DFT results

formula  system  method  remark  result
polar orthorhombic HfO$_2$ (space group 29) with a cation-site Ce fraction of 12.5%  (111) film at -2% biaxial strain, one quasi-random Hf28Ce4O64 cell, uniform polarization reversal through the tetragonal structure  LDA  not checked against measurements; the tetragonal structure is distorted  ferroelectric switching energy barrier 46.7 meV per formula unit; energy difference between the reversed and initial states at fixed dopant positions 12.4 meV per formula unit; c-axis spontaneous polarization, half the polarization change on switching 53.8 μC cm⁻²
wurtzite Zn$_{0.67}$Mg$_{0.33}$O with 8.33% of the anions replaced by S  stress-free, one quasi-random Zn32Mg16O44S4 cell, uniform polarization reversal through the layered hexagonal structure  HSE06 on r2SCAN+rVV10 geometries  not checked against measurements  ferroelectric switching energy barrier 115.8 meV per formula unit
polar Pca2₁ Hf$_{0.5}$Zr$_{0.5}$O$_2$ with cation-site fractions of 12.5% Y and 6.25% Mo  stress-free, one quasi-random Hf13Zr13Y4Mo2O64 cell, uniform polarization reversal with the polar and spacer layers swapping roles  PBEsol  not checked against measurements  ferroelectric switching energy barrier 25.7 meV per formula unit; energy difference between the reversed and initial states at fixed dopant positions 5.5 meV per formula unit; c-axis spontaneous polarization, half the polarization change on switching 47.2 μC cm⁻²
wurtzite AlN with Mg on 25% of the cation sites and Hf on 25% of the cation sites, with the dopants filling whole columns along c  stress-free, Al24Mg12Hf12N48 cell, uniform polarization reversal through the layered hexagonal structure  HSE06 on r2SCAN+rVV10 geometries  not checked against measurements  ferroelectric switching energy barrier 54.2 meV per formula unit
wurtzite AlN with 16.7% Zn and 16.7% Zr on the cation sublattice  (0001) film at -1% biaxial strain, one quasi-random Al32Zn8Zr8N48 cell, lowest unconstrained path found for polarization reversal in 48 formula units  HSE06 on r2SCAN+rVV10 geometries  not checked against measurements  ferroelectric switching energy barrier 70.8 meV per formula unit
polar orthorhombic (Pca21) Hf0.5Zr0.5O2  (101) film at -3% biaxial strain, one quasi-random Hf16Zr16O64 cell, uniform polarization reversal with the polar and spacer layers swapping roles  r2SCAN+rVV10  not checked against measurements; probably an upper bound  ferroelectric switching energy barrier 32.7 meV per formula unit
wurtzite GaN with 8.33% Ca and 8.33% Ti on the cation sublattice  (0001) film at +2% biaxial strain, one quasi-random Ga40Ca4Ti4N48 cell, uniform polarization reversal through the layered hexagonal structure  r2SCAN  not checked against measurements  ferroelectric switching energy barrier 363.5 meV per formula unit; energy difference between the reversed and initial states at fixed dopant positions 9.3 meV per formula unit; c-axis spontaneous polarization, half the polarization change on switching 119.7 μC cm⁻²
polar Pca2₁ ZrO$_2$ with cation-site fractions of 9.38% Y and 9.38% V  stress-free, one quasi-random Zr26Y3V3O64 cell, uniform polarization reversal with oxygen crossing the cation planes, through Pbcm  HSE06 on r2SCAN+rVV10 geometries  not checked against measurements; the polar phase is strongly distorted  ferroelectric switching energy barrier 140.5 meV per formula unit
layered Al-doped Pca2₁ ZrO$_2$, Al on 12.5% of cation sites filling adjacent cation planes ⊥ b in turn, with compensating vacancies on 3.12% of O sites  stress-free, Zr28Al4O62 cell, lowest unconstrained path found for polarization reversal in 32 formula units  r2SCAN+rVV10  not checked against measurements; the polar phase is strongly distorted  ferroelectric switching energy barrier 86.7 meV per formula unit
polar o-Hf$_{0.5}$Zr$_{0.5}$O$_2$ with 6.25% of the cations replaced by Mg and 3.12% of the O sites left vacant as compensation  (111) film at -2% biaxial strain, one quasi-random Hf15Zr15Mg2O62 cell, lowest unconstrained path found for polarization reversal in 32 formula units  r2SCAN  not checked against measurements  ferroelectric switching energy barrier 17.6 meV per formula unit
polar orthorhombic (Pca21) Hf0.5Zr0.5O2 with Se on 1.56% of the anion sites  stress-free, one quasi-random Hf16Zr16O63Se cell, lowest unconstrained path found for polarization reversal in 32 formula units  PBEsol  not checked against measurements  ferroelectric switching energy barrier 43.4 meV per formula unit
wurtzite ZnO with Li on 4.17% of the cation sites and Y on 4.17% of the cation sites  stress-free, one quasi-random Zn44Li2Y2O48 cell, lowest unconstrained path found for polarization reversal in 48 formula units  r2SCAN  not checked against measurements  ferroelectric switching energy barrier 51.1 meV per formula unit
polar Pca2₁ Hf$_{0.5}$Zr$_{0.5}$O$_2$ with cation-site fractions of 3.12% Zn and 3.12% W  stress-free, one quasi-random Hf15Zr15ZnWO64 cell, lowest unconstrained path found for polarization reversal in 32 formula units  HSE06 on r2SCAN+rVV10 geometries  not checked against measurements  ferroelectric switching energy barrier 35.8 meV per formula unit
polar o-HfO$_2$ with 6.25% of the cations replaced by Er and 1.56% of the O sites left vacant as compensation  (001) film at -2% biaxial strain, one quasi-random Hf30Er2O63 cell, uniform polarization reversal through the tetragonal structure  PBEsol  not checked against measurements  ferroelectric switching energy barrier 57.6 meV per formula unit; energy difference between the reversed and initial states at fixed dopant positions 16.6 meV per formula unit; c-axis spontaneous polarization, half the polarization change on switching 55.0 μC cm⁻²
wurtzite Zn$_{0.67}$Mg$_{0.33}$O with 8.33% Ca on the cation sublattice  stress-free, one quasi-random Zn28Mg16Ca4O48 cell, uniform polarization reversal through the layered hexagonal structure  PBEsol  not checked against measurements  ferroelectric switching energy barrier 46.7 meV per formula unit; energy difference between the reversed and initial states at fixed dopant positions 0.0 meV per formula unit; c-axis spontaneous polarization, half the polarization change on switching 77.9 μC cm⁻²
polar orthorhombic (Pca21) ZrO2 with Ti on 12.5% of the cation sites  (001) film at 0% biaxial strain, one quasi-random Zr28Ti4O64 cell, uniform polarization reversal through the tetragonal structure  HSE06 on r2SCAN+rVV10 geometries  not checked against measurements  ferroelectric switching energy barrier 34.1 meV per formula unit
polar orthorhombic (Pca21) HfO2 with Ba on 6.25% of the cation sites and compensating vacancies on 3.12% of the O sites  (111) film at +2% biaxial strain, one quasi-random Hf30Ba2O62 cell, lowest unconstrained path found for polarization reversal in 32 formula units  r2SCAN+rVV10  not checked against measurements  ferroelectric switching energy barrier 48.3 meV per formula unit
polar o-HfO$_2$ with 6.25% of the cations replaced by Ho and 1.56% of the O sites left vacant as compensation  stress-free, one quasi-random Hf30Ho2O63 cell, uniform polarization reversal with oxygen crossing the cation planes, through Pbcm  r2SCAN+rVV10  not checked against measurements  ferroelectric switching energy barrier 163.8 meV per formula unit; energy difference between the reversed and initial states at fixed dopant positions 3.1 meV per formula unit; c-axis spontaneous polarization, half the polarization change on switching 67.3 μC cm⁻²
polar orthorhombic Hf$_{0.75}$Zr$_{0.25}$O$_2$ (space group 29) with a cation-site Si fraction of 6.25%  stress-free, one quasi-random Hf23Zr7Si2O64 cell, uniform polarization reversal with the polar and spacer layers swapping roles  HSE06 on r2SCAN+rVV10 geometries  not checked against measurements; may be too low, as this method's own top may lie elsewhere  ferroelectric switching energy barrier 8.5 meV per formula unit
ferroelectric orthorhombic HfO$_2$ (space group Pca21) with 1.56% of the anion sites occupied by N and 1.56% by F  stress-free, Hf32O62NF cell, lowest unconstrained path found for polarization reversal in 32 formula units  HSE06 on r2SCAN+rVV10 geometries  not checked against measurements  ferroelectric switching energy barrier 68.7 meV per formula unit
wurtzite Al$_{0.75}$Sc$_{0.25}$N doped with Hf (6.25% of cation sites), charge-compensated by cation vacancies (2.08% of cation sites)  (0001) film at +1% biaxial strain, one quasi-random Al32Sc12Hf3N48 cell, lowest unconstrained path found for polarization reversal in 48 formula units  PBEsol  not checked against measurements  ferroelectric switching energy barrier 37.9 meV per formula unit
polar o-HfO$_2$ with 6.25% of the cations replaced by Gd and 1.56% of the O sites left vacant as compensation  (111) film at +1% biaxial strain, one quasi-random Hf30Gd2O63 cell, uniform polarization reversal with oxygen crossing the cation planes, through Pbcm  HSE06 on r2SCAN+rVV10 geometries  not checked against measurements  ferroelectric switching energy barrier 191.0 meV per formula unit
polar Pca2₁ ZrO$_2$ with cation-site fractions of 12.5% La and 6.25% Mo  stress-free, one quasi-random Zr26La4Mo2O64 cell, uniform polarization reversal through the tetragonal structure  r2SCAN  not checked against measurements; probably an upper bound; the tetragonal structure is distorted  ferroelectric switching energy barrier 4.3 meV per formula unit
wurtzite Al$_{0.75}$Sc$_{0.25}$N with 2.08% Mg and 2.08% Zr on the cation sublattice  stress-free, one quasi-random Al34Sc12ZrMgN48 cell, uniform polarization reversal through the layered hexagonal structure  LDA  not checked against measurements  ferroelectric switching energy barrier 70.4 meV per formula unit; energy difference between the reversed and initial states at fixed dopant positions 6.6 meV per formula unit; c-axis spontaneous polarization, half the polarization change on switching 114.1 μC cm⁻²